Simulation summary

compound & space group & functional & result & lab value \\
\hline
trigonal KNaNpCl6 & P-31c, #163 & r2SCAN+rVV10 shifted to the HSE06 gap & refractive index perpendicular to the c axis at 589 nm 1.68; refractive index at 589 nm for light polarized along c 1.67 & - \\
tetragonal ZnNiMnO4 & P4122, #91 & r2SCAN+U shifted to the HSE06 gap & refractive index perpendicular to the c axis at 589 nm 2.46; refractive index at 589 nm for light polarized along c 2.41 & - \\
CuS2Br & P21/c & r2SCAN+rVV10 shifted to the HSE06 gap & refractive index at 589 nm normal to the ab plane 2.58; refractive index at 589 nm for light polarized along b 3.55; refractive index for 589 nm light polarised parallel to the a-axis 4.35 & - \\
tetragonal Ag2ZrF6 & P42/mnm, #136 & r2SCAN shifted to the HSE06 gap & refractive index perpendicular to the c axis at 589 nm 1.56; refractive index at 589 nm for light polarized along c 1.57 & - \\
monoclinic Ca2CmTaO6 & Pc, #7 & r2SCAN shifted to the HSE06 gap & RI at 589 nm (17° from the c axis) 2.00; refractive index at 589 nm for light polarized along b 2.04; refractive index n at 17° from [100] (λ = 589 nm) 2.04 & - \\
triclinic FeB2O4 & P-1, #2 & r2SCAN+U shifted to the HSE06 gap & index of refraction at 28° to the b-axis for a wavelength of 589 nm 1.82; refractive index n at 31° from [100] (λ = 589 nm) 1.82; RI at 589 nm (28° from the c axis) 1.83 & - \\
trigonal thallium(I) tungstate & P-3m1, #164 & r2SCAN shifted to the HSE06 gap & refractive index perpendicular to the c axis at 589 nm 2.13; refractive index at 589 nm for light polarized along c 2.12 & Tl2WO4 (phase not stated): refractive index = 2.08 (at 589 nm) \\
monoclinic SrGeOsO6 & C2, #5 & r2SCAN shifted to the HSE06 gap & refractive index nearly perpendicular to (100) at a wavelength of 589 nm 2.13; refractive index at 589 nm for light polarized along b 2.28; RI at 589 nm (6° from the c axis) 2.62 & - \\
CrZrSnO6 & P42nm & r2SCAN+U shifted to the HSE06 gap & refractive index perpendicular to the c axis at 589 nm 2.51; refractive index at 589 nm for light polarized along c 2.46 & - \\
orthorhombic barium magnesium fluoride & Cmcm, #63 & r2SCAN shifted to the HSE06 gap & refractive index for 589 nm light polarised parallel to the a-axis 1.50; refractive index at 589 nm for light polarized along b 1.49; refractive index at 589 nm for light polarized along c 1.50 & BaMgF4 (Cmc21): refractive index = 1.4604 (single crystal, at 1064.2 nm, middle principal value, 298 K), refractive index = 1.4678 (at 532 nm, along c) \\
rhombohedral Ho7PtI12 & R-3, #148 & r2SCAN+rVV10 shifted to the HSE06 gap & refractive index perpendicular to the c axis at 589 nm 3.01; refractive index at 589 nm for light polarized along c 2.08 & - \\
monoclinic FrKMnCl4 & P21/m, #11 & r2SCAN+U+rVV10 shifted to the HSE06 gap & refractive index at 589 nm for light polarized along b 1.68; refractive index nearly perpendicular to (100) at a wavelength of 589 nm 1.68; RI at 589 nm (3° from the c axis) 1.70 & - \\
monoclinic Rb3AlSe3 & C2/m, #12 & r2SCAN+rVV10 shifted to the HSE06 gap & RI at 589 nm (32° from the c axis) 1.97; refractive index at 589 nm for light polarized along b 2.01; refractive index n at 45° from [100] (λ = 589 nm) 2.03 & - \\
orthorhombic RbLiUS3 & Cmcm, #63 & r2SCAN+rVV10 shifted to the HSE06 gap & refractive index for 589 nm light polarised parallel to the a-axis 2.29; refractive index at 589 nm for light polarized along b 2.05; refractive index at 589 nm for light polarized along c 2.30 & - \\
monoclinic Li2Tl2ThS4 & C2/m, #12 & r2SCAN shifted to the HSE06 gap & refractive index n at 28° from [100] (λ = 589 nm) 2.64; refractive index at 589 nm for light polarized along b 2.71; RI at 589 nm (49° from the c axis) 2.79 & - \\
rhombohedral Y3ScS6 & R-3, #148 & r2SCAN shifted to the HSE06 gap & refractive index perpendicular to the c axis at 589 nm 2.50; refractive index at 589 nm for light polarized along c 2.46 & - \\
monoclinic Rb2MgPd2O6 & C2/m, #12 & r2SCAN shifted to the HSE06 gap & refractive index at 589 nm normal to the ab plane 2.11; refractive index for 589 nm light polarised parallel to the a-axis 2.49; refractive index at 589 nm for light polarized along b 2.49 & - \\
C12H18ClIrO & P-1 & r2SCAN+rVV10 shifted to the HSE06 gap & RI at 589 nm (24° from the c axis) 1.71; index of refraction at 10° to the b-axis for a wavelength of 589 nm 1.80; refractive index n at 30° from [100] (λ = 589 nm) 1.90 & - \\
Ca2RhH5 & I4mm & r2SCAN shifted to the HSE06 gap & refractive index perpendicular to the c axis at 589 nm 2.81; refractive index at 589 nm for light polarized along c 2.70 & - \\
CsAlSiO4 & Pna21 & r2SCAN shifted to the HSE06 gap & refractive index for 589 nm light polarised parallel to the a-axis 1.59; refractive index at 589 nm for light polarized along b 1.59; refractive index at 589 nm for light polarized along c 1.58 & CsAlSiO4 (phase not stated): refractive index = 1.574 (at 589 nm, optically isotropic) \\
monoclinic Pb2(IO3)(PO4) & P21/c, #14 & r2SCAN shifted to the HSE06 gap & refractive index at 589 nm for light polarized along b 2.05; RI at 589 nm (42° from the c axis) 2.08; refractive index n at 25° from [100] (λ = 589 nm) 2.13 & - \\
rhombohedral Cs2TlSbF6 & R3, #146 & r2SCAN shifted to the HSE06 gap & refractive index perpendicular to the c axis at 589 nm 1.71; refractive index at 589 nm for light polarized along c 1.68 & - \\
Mg4N2S & Cmcm & r2SCAN shifted to the HSE06 gap & refractive index for 589 nm light polarised parallel to the a-axis 2.45; refractive index at 589 nm for light polarized along b 2.41; refractive index at 589 nm for light polarized along c 2.47 & - \\
RbCoBr3 & P63/mmc & r2SCAN+U+rVV10 shifted to the HSE06 gap & refractive index perpendicular to the c axis at 589 nm 1.88; refractive index at 589 nm for light polarized along c 1.91 & - \\
huntite-type lanthanum scandium borate & - & r2SCAN shifted to the HSE06 gap & refractive index perpendicular to the c axis at 589 nm 1.85; refractive index at 589 nm for light polarized along c 1.82 & LaSc3(BO3)4 (phase not stated): refractive index = 1.8272 (single crystal, at 1000 nm, along y), refractive index = 1.828 (single crystal, at 1000 nm, along x) \\
tetragonal ordered Mg2Sn0.5Si0.5 & P4/mmm, #123 & r2SCAN shifted to the HSE06 gap & refractive index perpendicular to the c axis at 589 nm 5.12; refractive index at 589 nm for light polarized along c 5.32 & - \\
monoclinic C8H19AlCl2N2 & P21, #4 & r2SCAN+rVV10 shifted to the HSE06 gap & refractive index nearly perpendicular to (100) at a wavelength of 589 nm 1.60; refractive index at 589 nm for light polarized along b 1.61; RI at 589 nm (7° from the c axis) 1.62 & - \\
monoclinic Ba2GeSe5 & P21/c, #14 & r2SCAN+rVV10 shifted to the HSE06 gap & refractive index (589 nm, nearly ⊥ ab plane) 2.65; refractive index at 589 nm for light polarized along b 2.89; refractive index n at 8° from [100] (λ = 589 nm) 2.96 & - \\
monoclinic C15H10F5NO & Cc, #9 & r2SCAN+rVV10 shifted to the HSE06 gap & refractive index at 589 nm for light polarized along c 1.61; refractive index at 589 nm for light polarized along b 1.77; index of refraction for 589 nm light polarized perpendicular to the bc-plane 1.86 & - \\
Ca2TiReO6 & P21/m & r2SCAN+U shifted to the HSE06 gap & refractive index n at 6° from [100] (λ = 589 nm) 3.00; refractive index (589 nm, nearly ⊥ ab plane) 3.12; refractive index at 589 nm for light polarized along b 3.30 & - \\
trigonal MgNiCoF6 & P-31c, #163 & r2SCAN+U shifted to the HSE06 gap & refractive index perpendicular to the c axis at 589 nm 1.52; refractive index at 589 nm for light polarized along c 1.50 & - \\
triclinic C18H13ClN2O & P-1, #2 & r2SCAN+rVV10 shifted to the HSE06 gap & refractive index n at 34° from [100] (λ = 589 nm) 1.57; index of refraction at 33° to the b-axis for a wavelength of 589 nm 2.39; RI at 589 nm (13° from the c axis) 3.08 & - \\